DFT results

DFT-r2SCAN run on Ca5Mg4Y [P4/mmm] finished: V/N = 32.7 Å³/atom
DFT-r2SCAN run on In2Al2N3P [P3m1] finished: V/N = 14.8 Å³/atom
DFT-r2SCAN run on CdAgRbSe₂ [I4̄m2] finished: V/N = 27.7 Å³/atom
PET-MAD-S 1.6 (machine-learned potential) run on AuPd₈ [C2/m] finished: V/N = 15.3 Å³/atom
DFT-HSE06 run on ZnTlLiSe₂ [C2/m] finished: V/N = 24.6 Å³/atom
DFT-PBEsol run on Ru2IrCo [P-6m2] finished: V/N = 12.8 Å³/atom
DFT-PBEsol run on V3PN [Cmcm] finished: V/N = 10.8 Å³/atom
DFT-r2SCAN run on Ga₄ZnMgSe₆Te₂ [C2] finished: V/N = 26.6 Å³/atom